Calculated properties

Formula; Symmetry; Case; Functional; Remark; Result
pristine (10-10) surface of wurtzite ZnO; -; ordered monolayer of the carboxylic acid C7HF5O2 (R-COOH → RCOO* + H*, R = pentafluorophenyl, H* on a surface anion), packing density 3.98 molecules/nm², 2 per supercell; r2SCAN+rVV10 on rev-vdW-DF2 geometries; not checked against measurements; monolayer formation energy per molecule from the uncoated substrate and the vapor (negative values favorable) -2.79 eV
amorphous HfO2 with 6.7 OH per nm², after adsorbing 6.7 HCl per nm²; -; 1.20 nm² cell; r2SCAN+rVV10; "a rebuilt layer, which a real surface needn't reach; one patch of a glass that a learned potential made"; average Cl–Hf distance for added Cl with 1 bonded Hf neighbours 2.761 angstrom
amorphous In-Ga-Zn oxide (In:Ga:Zn = 1:2:1); -; "O atom (bonded to 1 In, 2 Ga and 1 Zn; 3.65 Å from the defect) at an O vacancy (charge +2; the missing O was bonded to 1 In and 2 Zn; nearest metals Zn at 2.0 Å, In at 2.0 Å, Zn at 2.1 Å, Ga at 3.5 Å and In at 3.7 Å)"; LAK on r2SCAN geometries; "such values missed their lab check; a learned potential made the glass; includes a lasting rearrangement of the glass"; ¹⁷O NMR quadrupolar coupling parameter C_Q -2.44 MHz
H-covered Si0.5Ge0.5(100) surface (2×1, 1 H on each dimer atom); -; etch step (*Ge)2(*SiH)Ge• + NF3(g) → (*Ge)2(*SiH)GeF + NF2(g) (the dangling bond taking F from NF3), computational cell spanning 1.22 nm² in the surface plane; RPBE//r2SCAN+rVV10; "r2SCAN+rVV10 missed its lab check on barriers; one random arrangement of the alloy; semilocal DFT tends to lower or remove radicals' barriers"; "ΔE‡ relative to the adsorbed reactants 0.06 eV; saddle-point energy relative to the separated-reactant asymptote 0.17 eV; ΔE‡_rev (adsorbed products → TS) 2.11 eV; overall Ea (max. rise from any state to a later one, incl. desorption) 0.17 eV"
hydrogen diffusion along the (11-24)[1-100] symmetric tilt grain boundary in hexagonal close-packed ruthenium; -; -; r2SCAN meta-GGA; this method missed its lab check; ΔE_seg (reference: most stable solute site in bulk Ru, negative = segregation favored) -0.40 eV
c-BN; -; defect pair of H in an interstitial position and a Mg atom occupying a B lattice site, charge -1, spin 1/2, about C3v symmetry, nucleus: N with 4 B at 1.56 to 1.59 Å, 3.14 Å from the atom with the most spin, mean of 3 alike; r2SCAN on HSE06 geometries; this charge is never the stable one; site spin magnetisation (Voronoi-cell integration) 0.003 electrons
H_i near the interface between amorphous SiO2 and β-Ga2O3(010); -; amorphous SiO2 layer, 1.6 Å away from interface 2, bonded to 1 oxygen when the charge is +1 and to 1 gallium when it is -1; HISS; "one site in one model; a metastable level in HSE06; the H stays a proton, with its electrons on the stack's own atoms; the same calculation in HSE06 missed its lab check"; (+1/0) charge transition level above the VBM of β-Ga2O3 5.24 eV
zinc-blende CdTe; F-43m; Sn on Cd's site, with the pure elements as reservoirs; r2SCAN+rVV10 with HSE06 band edges; not checked against measurements; "midgap formation energy 1.38 eV; favoured charge state with the Fermi energy at the middle of the band gap 1 e"
α-cristobalite SiO2(101) with 4.9 single silanols per nm²; -; "reaction O-Zr(NEtMe)3* + H2 → O-ZrH(NEtMe)2* + HNEtMe (co-reactant's ligand exchange; following O-H* + Zr(NEtMe)4 → O-Zr(NEtMe)3* + HNEtMe; the grafted Zr is bonded to one O and one OH of the surface), 1.63 nm² cell"; RPBE//r2SCAN+rVV10; not checked against measurements; "reactant adsorption energy (negative if bound) 0.02 eV; net energy change from isolated reactants to isolated products 0.23 eV; reaction energy ΔE at the best site sampled, with reactants and products at infinite separation 0.04 eV; energy of reaction with all products still adsorbed, relative to the isolated reactants 0.08 eV; gaseous product desorption energy 0.15 eV"
heavily Sn-doped InAlP2 (P-4m2) with 3.12% substitution on the Al sublattice (3.4×10²⁰ cm⁻³); -; ordered alloy, periodic dopants in charge state q = 0, undoped lattice parameters from r2SCAN, w/o SOC; LAK on r2SCAN geometries; "not checked against measurements; other states lie between the host-like edges"; calculated gap between occupied and unoccupied bands of the doped supercell at the sampled k-points 0.193 eV
a Ga vacancy near the interface of pseudomorphic Al0.25Ga0.75N on GaN(0001); -; 1.6 Å into the Al0.25Ga0.75N from interface 1, the Ga face, (0001), of GaN against Al0.25Ga0.75N, at a site bonded to 4 N, Fermi level at the VBM of GaN, against α-Ga; HISS; "one site in one model; a hybrid's energy for a metal is a doubtful reference; not checked against measurements"; "defect formation energy in charge state 0 8.10 eV; defect formation energy in charge state -1 9.76 eV; defect formation energy in charge state -2 11.94 eV; defect formation energy in charge state -3 14.65 eV"
wurtzite GaN; P63mc; Cd on Ga's site next to Fe on Ga's site, in its lowest form at each charge; DD-r2SCAN; not checked against measurements; "relaxation volume ΔV_rel of the 0 charge state 8.5 Å³; strain derivative of the formation energy in charge state 0 under tensile biaxial strain in the (001) plane -141 meV/%; rate of change of the formation energy with uniaxial-stress tensile strain along [100], q = 0, lowest value over orientations -68 meV/%; rate of change of the formation energy with uniaxial-stress tensile strain along [100], q = 0, highest value over orientations -10 meV/%"
In-Zn-O in the amorphous phase (In:Zn at. ratio 1:2); -; "O atom (bonded to 2 In and 1 Zn; to 3 In and 1 Zn without the defect; 3.14 Å from the defect) at an O vacancy holding one H (charge -1; as H on metal; the missing O was bonded to 3 Zn; nearest metals Zn at 1.7 Å, Zn at 1.7 Å, Zn at 2.8 Å, Zn at 3.1 Å and In at 3.1 Å)"; r2SCAN meta-GGA; "not checked against measurements; a learned potential made the glass; it may ionize in a larger cell; metals trap two of the electrons, and in HSE06 such forms are almost never as stable as charge +1; includes a lasting rearrangement of the glass; without the cell's charged background, about 0.2 eV higher per unit of positive charge; with the core hole its sign may differ"; "initial-state ΔBE(O 1s) vs. the O mean in the defect-free film -0.71 eV; O 1s binding energy shift in the initial-state approximation, relative to the same atom without the defect -0.29 eV"
the reaction Rh(CH2CHCH2)3* → Rh(CH2CHCH2)2* + CH2CHCH2* on Rh(211) precovered with 7.9 O per nm²; -; 1.78 nm² cell; optB88-vdW//rev-vdW-DF2; the same calculation in rev-vdW-DF2 missed its lab check on clean surfaces' barriers; "ETS − EIS, with the adsorbed reactant as initial state 0.26 eV; transition-state energy referenced to the vapor-phase reactant -1.72 eV"
H-terminated 4H-SiC(0001) (one H per top Si atom) after adsorption of 4.1 HCl per nm²; -; simulation cell with a 0.98 nm² cross-section parallel to the surface; r2SCAN+rVV10; "a rebuilt layer, which a real surface needn't reach; from a provisional projection; on the hexagonally stacked one of this polytype's two terraces"; "mean ICOHP in the starting surface of the carbon–silicon back bonds that remain intact, surface C subsequently bonded to 1 added H -7.08 eV; final-state average ICOHP of the unbroken back bonds to Si of surface C atoms having 1 added H neighbours -7.30 eV"
Ga-Zn-O in the amorphous phase (Ga:Zn at. ratio 1:1); -; "H atom (neighbours Ga at 1.54 Å (which has 3 O); nearest O at 2.66 and 2.69 Å; H at 2.20 Å) at an O vacancy holding two H (charge 0; as two H on metals; the missing O was bonded to 2 Ga and 1 Zn; nearest metals Ga at 1.8 Å, Ga at 2.1 Å, Zn at 2.1 Å, Ga at 3.5 Å and Zn at 3.7 Å)"; r2SCAN meta-GGA; "such values missed their lab check, which had only other elements; a learned potential made the glass"; "C_Q (e²qQ/h) of ²H 0.078 MHz; quadrupole asymmetry parameter η 0.06"
reaction RhCl(CO)2* → RhCl(CO)* + CO* on Si-terminated MnP-type RhSi(011) (axes b < a < c) precovered with 7.6 CH3 per nm²; -; 1.58 nm² of surface per periodic cell; RPBE//rev-vdW-DF2; "the surface itself rearranges; the layer rearranges into a higher form than its reference, and a lower one may exist; the search may have missed a lower arrangement of the layer; the barrier may be far too high, as the top wasn't joined to the reactant; no saddle, as the path falls straight to the products; the reactant is unbound in this method, so this means little"; barrier along the proposed path, relative to the adsorbed reactant 0.39 eV
the aqueous half-reaction [Ru(NH3)6(H2O)]⁴⁺ + e⁻ ⇌ [Ru(NH3)6]³⁺ + H2O; -; -; PBE0-D3(BJ)/SMD//B3LYP-D4 with no outer waters and a literature proton hydration energy; "the same calculation in ωB97M-V/SMD missed its lab check; the method's mean absolute error on like measurements is 0.38 V"; standard electrode potential relative to the standard hydrogen electrode (SHE) 2.60 V
hexagonal La2O3; P-3m1; Si atom occupying a La lattice site, charge 0, spin 1/2, about Cs symmetry, nucleus: La with 7 O at 2.35 to 2.76 Å, 4.06 Å from the atom with the most spin, mean of 2 alike; HSE06 hybrid DFT; "this charge is never the stable one; probably depends on the cell's size"; "site spin magnetisation (Voronoi-cell integration) 0.003 electrons; d-orbital spin population in the atom's PAW sphere 0.002 electrons; f-electron spin density integrated over the atomic PAW sphere 0.001 electrons"
Mo; Im-3m; free-standing 1.18 nm thick (111) film, 13 atomic layers, with 5.8 H atoms/nm² adsorbed in an ordered layer on the top face; r2SCAN meta-GGA; this method missed its lab check on elements' work functions; average work function of the top and bottom surfaces 4.03 eV
protonolysis reaction SiHCl3(g) + CH3C(O)OH(g) → SiHCl2OC(CH3)(O)(g) + HCl(g); -; -; PW6B95-D3(BJ) on a saddle from the learned potential OrbMol-v2; "not checked against measurements; DFT didn't confirm this saddle"; electronic energy of the singlet transition state relative to the separated reactants 41.4 kJ/mol
[MoO(OH)3(H2O)](aq) + C2H4O2 ⇌ [MoO(C2H3O2)(OH)2(H2O)2](aq); -; ligand, in any protonation state: acetate; ωB97M-V/SMD//B3LYP-D4 with no outer waters; not checked against measurements, and ωB97M-V/SMD's mean absolute error on binding constants is 9.3 log units; "log Keq at 25 °C -0.1; ΔrG⦵(25 °C) 0.8 kJ/mol"
monoclinic (P21/c) HfO2 with Y on 6.25% of the cation sites and W on 3.12% of the cation sites; -; stress-free, one quasi-random Hf29Y2WO64 cell; HSE06 on r2SCAN+rVV10 geometries; not checked against measurements; relative energy with respect to the ferroelectric Pca2_1 phase -60.3 meV per formula unit
elementary step *Al(CH3CH(CH2)CH3)(CH2CHCH2) → *Al(CH3CH(CH2)CH3) + *CH2CHCH2 on NiAl(100) (Al termination); -; -; harmonic transition-state theory on RPBE//rev-vdW-DF2; -; "log10(k1/s⁻¹), forward step, T = 200 °C 8.2; log10(k1/s⁻¹), forward step, T = 300 °C 9.1; log10(k1/s⁻¹), forward step, T = 400 °C 9.7; log10 of the reverse reaction rate per site in s⁻¹ at unit coverages and 300 °C 0.6"